Calculated properties

An O atom (bonded to 1 In and 3 Zn; 3.87 Å from the defect) at interstitial H (charge -1; as a hydroxyl; nearest metals Zn at 2.5 Å, In at 2.6 Å, Zn at 2.9 Å, In at 2.9 Å and Zn at 3.4 Å) in amorphous oxide with a metal composition of In:Ga:Zn = 1:1:4 was studied in DFT (r2SCAN) (remark: such values missed their lab check; a learned potential made the glass; metals trap two of the electrons, and in HSE06 such forms are almost never as stable as charge +1; includes a lasting rearrangement of the glass), where its quadrupole coupling C_Q of ¹⁷O equals -3.15 MHz and its field-gradient asymmetry η equals 0.66. Within DFT (r2SCAN), Ru diffusion along the Σ3 (111)[1-10] symmetric tilt grain boundary in fcc Ir (remark: this method missed its lab check) is found to have a migration barrier of the pair of substitutional Ru and a vacancy on Ir sites (along [1-10]) of 2.40 eV and a migration barrier of the pair of substitutional Ru and a vacancy on Ir sites (along [11-2]) of 2.40 eV. Within RPBE-D3//r2SCAN+rVV10, hydroxylated monoclinic HfO2(-111) with 2.3 terminal OH, 2.3 bridging OH and 2.3 H2O per nm², with Cl2 adsorbed (adsorbed as the whole molecule, 0.76 per square nanometre) (remark: not checked against measurements) is found to have an adsorption energy (negative if bound) of -0.53 eV. one H2O molecule on free-standing graphene with a four-atom hole (one C and its three neighbours) was studied in rev-vdW-DF2 on r2SCAN+rVV10 geometries (remark: r2SCAN+rVV10 missed its lab check on the few such cases measured), where its adsorption energy (in its physisorption well, negative if bound) equals -0.162 eV. In_6 cluster on bare TiSi2(001) with the C54 (Strukturbericht) structure (most stable cluster geometry obtained, surface reaction not included) was studied in DFT-PBEsol (remark: the same calculation in r2SCAN+rVV10 missed its lab check; rests on an intact structure that is metastable against reacting with the surface; the thin slab distorts; the surface is metastable, as it has a lower form), where its binding energy per atom against isolated adatoms (positive if bound) equals 0.31 eV, its energy to detach one atom as an isolated adatom equals 0.53 eV, its energy to split into adsorbed clusters of 4 and 2 atoms equals 0.34 eV and its energy to split into adsorbed clusters of 3 and 3 atoms equals 0.60 eV. A Sc_{Al} center in Ru-Al compound Ru2Al3 (space group #139) (lowest-energy inequivalent site) was studied in PBEsol on r2SCAN geometries (remark: not checked against measurements), where its solution energy (against bulk Sc and bulk Al) equals 0.04 eV. Within PBE0-D3(BJ)//ωB97X-D3(BJ), the reactant complex of the gas-phase ligand exchange ReCl5 + BH3 → ReHCl4 + BH2Cl (triplet) (remark: not checked against measurements; strong spin-orbit coupling is left out) is found to have an enthalpy at 298 K relative to the separated reactants of -31.9 kJ/mol. the aqueous equilibrium [MoO2(C2O4)(OH)(H2O)]⁻ + C2H2O4 ⇌ [MoO2(C2H2O4)(C2O4)(OH)]⁻ + H2O (ligand, in any protonation state: oxalate) was studied in ωB97M-V/C-PCM//B3LYP-D4 with no outer waters (remark: not checked against measurements, and ωB97M-V/SMD's mean absolute error on binding constants is 9.3 log units), where its log10 of the equilibrium constant at 25 °C equals -2.0.